Computed values

- tetragonal Nb<sub>4</sub>Ir<sub>5</sub>Zn(1 1 0) surface (space group P4/mmm), d<sub>slab</sub> = 8.1 Å: r2SCAN+SOC (remark: doubtful: it includes the strain energy of another functional's geometry) E<sub>surf</sub> 2.7 J m-2